Computed values

Formula, System, Method, Remark, Result
"SiMe2Cl2 adsorbed on Ru(0001), with a full layer of H in fcc hollows", "undissociated, 0.99 molecules/nm²", vdW-DF2, not checked against measurements, adsorbate binding energy Eb (more negative = stronger binding) -0.38 eV
β-SiC, molybdenum substitutional on carbon, DD-RSH-CAM, -, highest thermodynamically stable charge state 2 e; lowest stable charge state 0.00 e
amorphous InGaZnO4 generated with a cooling rate of 270 K/ps, "Zn atom (bonded to 4 O at 1.92 to 1.97 Å), quenched sample no. 2, free of defects", LAK on r2SCAN geometries, "such values missed their lab check; a learned potential made the glass; the sign means little, as η is near 1", ⁶⁷Zn NMR quadrupolar coupling parameter C_Q 14.8 MHz
Ru-site vacancy at the Ru/Si-terminated surface of the CsCl-type RuSi(211) slab, surface reconstruction not considered, PBEsol + transition-state theory with r2SCAN vibrations, the same calculation in r2SCAN missed its lab check on pure metals' adatoms; this ideal face wouldn't be stable in equilibrium, "log₁₀(D∥ / cm² s⁻¹) of the defect at 300 °C, parallel to [01-1] -23.6"
thermal ALD growth of RhAl (RhF6 → Al(N(CH3)2)3 → H2) on RhAl(110) with mixed Al/Rh termination, "doses: 10 Pa for 2 s then 100 Pa for 10 s then 100 Pa for 10 s, with 5 s purges", a mean-field microkinetic model on RPBE//rev-vdW-DF2 (worse than guessing on published processes), "this model missed its lab check; saturation is unsure, as dense layers rebuild the surface; self-limited growth, off the film's composition; not yet steady", "net GPC (Al, 200 °C) 0.00 atoms/nm²; net GPC (Rh, 200 °C) 1.2 atoms/nm²"
gaseous PH(SiH3), name: hydrido(silyl)phosphorus, binary-encounter-Bethe (BEB) theory on Hartree-Fock orbitals with an ωB97M-V threshold, not checked against measurements, peak electron-impact total ionization cross section (TICS) 8.81 Å²; electron energy at the peak of the ionisation cross section 57 eV
zinc-blende InAs, molybdenum substitutional on indium, r2SCAN+rVV10, -, nearest-neighbor Mo-As distance (charge state +1) 2.49 Å; Mo dopant offset from the lattice site at q = +1 0.07 Å
Ne + Ca system (two neutral atoms in free space), "collision: head-on, energy: CM frame, electronic state: lowest found", scalar-relativistic Hartree-Fock, not checked against measurements, r_min at 1000 eV 0.3912 Å; r_min at 3000 eV 0.2378 Å
"aqueous conversion of [Zr(NH2O)(OH)3(H2O)2] (distorted pentagonal bipyramidal, singlet, ligand bound by 1 O on N and 1 amine N) to [Zr(NH2OH)(OH)4] (trigonal bipyramidal, singlet, ligand bound by 1 O on N, protonated at amine N)", "balanced by liquid water; ligand, in any protonation state: hydroxylamine", PBE0-D3(BJ)/SMD//B3LYP-D4 with no outer waters, not checked against measurements, ΔG° at 25 °C -4.4 kJ/mol
gaseous SiH2(OH2), name: aquadihydridosilicon, r2SCAN-D4//ωB97X-D3(BJ), not checked against measurements, ionization energy without geometry relaxation 7.89 eV; AIE 7.15 eV; adiabatic EA with the anion optimized to a complex of weakly interacting fragments 1.16 eV; negative-ion vertical detachment energy (ion made up of loosely held fragments) 1.83 eV
amorphous Al2O3 with 7.2 OH per nm², "reaction O-H* + Mo(PhEt)2 → O-Mo(PhEt)(PhEt·H)* (Mo(PhEt)2 = bis(ethylbenzene)molybdenum) at a full inhibitor layer of bis(dimethylamino)dimethylsilane (bound by SiMe2(NMe2)2 + H* → SiC4H12N* + C2H7N; 1.8 per nm²), 1.11 nm² cell", optB88-vdW//r2SCAN+rVV10, not checked against measurements; a spectator ligand has slipped on or left its metal; an unconfirmed saddle; one patch of a glass that a learned potential made; the slab has a lower form, "ETS − E(separated reactants) 2.08 eV; ΔETS, inhibited minus uninhibited surface, each at its best site 2.05 eV"
a free-standing (110) film of 4 cation layers cut from monoclinic (P21/c) HfO2, bare, r2SCAN+rVV10, not checked against measurements, "mean cation q_Bader (cation layer 1 from the surface, two-face average) 2.57 e; mean cation q_Bader (cation layer 2 from the surface, two-face average) 2.62 e"